First-principles data

Al5PtCo2 in I4/mmm, tetragonal was studied in PBEsol, where its volume per atom equals 13.1 Å3/atom.
CrCu7 in Fm-3m, cubic was studied in r2SCAN, where its formation energy equals 0.09 eV per atom.
Within HSE06, Co6GaAl5 in Cmmm (remark: doubtful: it includes the strain energy of another functional's geometry) is found to have a formation energy of -0.40 eV per atom.
Ru2Ge in P63/mmc, hexagonal was studied in PBEsol+SOC, where its electronic DOS in a window of about ±0.2 eV centered on the Fermi energy equals 1.335 states/eV per atom, its largest atomic spin magnetic moment equals 0.655 μB and its maximum absolute site-resolved orbital moment m_orb equals 0.066 μB.
Within HSE06, InAlSbAs in R3m is found to have a calculated VBM–CBM gap of 0.21 eV.
MgCdZn4Se6 in P3m1, trigonal was studied in HLE17, where its calculated VBM–CBM gap equals 1.94 eV.
Sn2Pt3S5Se5 in P3m1, trigonal (pressure: 4 GPa) was studied in r2SCAN+D3(BJ), where its unit-cell edge length a equals 3.662 Å, its lattice parameter c equals 25.61 Å, its density equals 7.693 g/cm³, its nearest-neighbor distance averaged over all atoms equals 2.502 Å, its shortest S–neighbor distance in the first coordination shell equals 2.414 Å and its longest S–neighbour distance in the first coordination sphere equals 2.570 Å.
PtZn2Ga in P63/mmc was studied in PBEsol, where its volume per atom equals 15.5 Å3/atom.
PdPbS4 in P2/m, monoclinic was studied in rev-vdW-DF2, where its formation energy equals -0.23 eV per atom.
Within r2SCAN, Pt2Se3 in Cmcm, orthorhombic (remark: doubtful: it includes the strain energy of another functional's geometry) is found to have a formation energy of -0.27 eV per atom.
In the lab, HgSe (F-43m) at ambient pressure shows a band gap of 0.0 eV (zero-gap material). Within HSE12s, NaCl-type HgSe (pressure: 1.5 GPa) is found to have a calculated VBM–CBM gap of 0.00 eV.
MgMnRu2 in R-3m, rhombohedral (biaxially strained by +3% in the (0001) plane) was studied in PBEsol+DMFT, where its calculated VBM–CBM gap equals 0.00 eV.
Ru3CuPtNi7 in Pmmm was studied in PBEsol, where its formation energy equals 0.16 eV per atom.
Ga6AlN3Sb4 in R3m, rhombohedral was studied in SCAN+rVV10, where its electronic DOS in a window of about ±0.4 eV centered on the Fermi energy equals 0.201 states/eV per atom.
Within TM, Cs2KVBr6 in Fm-3m, cubic is found to have a total magnetic moment per atom of 0.20 μB per atom.
VNi2Te6 in C2/m, monoclinic was studied in rVV10, where its electronic DOS in a window of about ±0.2 eV centered on the Fermi energy equals 0.571 states/eV per atom, its spin polarization near the Fermi level equals 27.04 % and its largest atomic spin magnetic moment equals 1.677 μB.
Within r2SCAN+rVV10, WSi2 in Cmcm is found to have an electronic DOS in a window of about ±0.2 eV centered on the Fermi energy of 0.283 states/eV per atom.
Within r2SCAN+rVV10, Sn3Ge5Se8 in P1 is found to have a density of 5.587 g/cm³, a nearest-neighbor distance averaged over all atoms of 2.589 Å, a unit-cell edge length a of 5.998 Å, a cell length b of 6.004 Å and a lattice parameter c of 11.26 Å.
Ca2HfTiO6 in I4/m (+0.8% uniaxial strain along [100]) was studied in PBEsol, where its volume per atom equals 11.9 Å3/atom.
Within r2SCAN, LiCu3 in Pm-3m is found to have a density of 7.117 g/cm³, a nearest-neighbor distance averaged over all atoms of 2.535 Å, a unit-cell edge length a of 3.586 Å and an average distance from the Li site to its 12 nearest neighbors of 2.535 Å.
Within PBEsol, Li4NCl in R-3m (-1.5% biaxial strain in the (10-10) plane) is found to have a static dielectric constant ε0 of 9.2.
CuMn2NbO6 in R3, rhombohedral was studied in r2SCAN+rVV10, where its effective mass of electrons equals 1.86 m_0.
Cu3Ag in Pmm2, orthorhombic was studied in HISS (remark: doubtful), where its average Fermi velocity equals 12.20 10⁵ m/s.
Within rSCAN, HfVF6 in I4/mmm, tetragonal is found to have a total magnetic moment per atom of 0.00 μB per atom.
Measurements on Al2O3 (phase not stated) find a band gap of 8.86 eV. post-perovskite Al2O3 was studied in evGW0@r2SCAN, where its calculated VBM–CBM gap equals 7.59 eV.
Ag5Sn2 in P-1, triclinic was studied in r2SCAN, where its longest Ag–neighbour distance in the first coordination sphere equals 3.163 Å.
Sr2Rh2Pd in Immm, orthorhombic was studied in r2SCAN, where its electronic DOS in a window of about ±0.2 eV centered on the Fermi energy equals 0.673 states/eV per atom.
Within PET-OMat-S (machine-learned potential), RhCo3 in Imm2, orthorhombic is found to have an arithmetic mean of the Voigt and Reuss shear moduli of 91.61 GPa, a Young's modulus E in the Hill approximation of 225.1 GPa, a Poisson's ratio νH in the Hill approximation of 0.229, a polycrystalline longitudinal elastic wave velocity vl of 5.149 km s⁻¹, a shear sound speed (polycrystalline) of 3.054 km s⁻¹ and a Debye temperature (elastic) of 442.0 K.
MgLa4Ag2Zn in R-3m, rhombohedral (under uniaxial strain of +1% in the [0001] direction) was studied in r2SCAN, where its volume per atom equals 28.5 Å3/atom.
Within SevenNet-l3i5+D3(BJ) (machine-learned potential), Mg2Cd8S6TeSe3 in Pm, monoclinic (pressure: 2 GPa) is found to have a volume per atom of 25.7 Å3/atom.
Within PET-OMat-S (machine-learned potential), PtHfMoS6 in P3m1, trigonal (remark: doubtful: it includes the strain energy of another functional's geometry) is found to have a formation energy of -0.79 eV per atom.
Pb2BeSTe2 in I4/mmm was studied in SevenNet-0 (machine-learned potential), where its volume per atom equals 30.8 Å3/atom.